Formula, Case, Functional, Wiberg bond order between the central Si and the leaving F, Partial charge on the central Si from IAO population analysis [e], Charge of the departing F atom in the intrinsic atomic orbital basis [e], Wiberg bond index of the newly formed Si–O bond
second intermediate in the aqueous cleavage of the Si-F bond of Si(SiH3)3-F (a cluster model of silicon after a halogen's etch) by water, "2 further explicit waters, in pure water, associative path; at this point: adduct", ωB97M-V/SMD//B3LYP-D4, 0.33, 0.73, -0.65, 0.62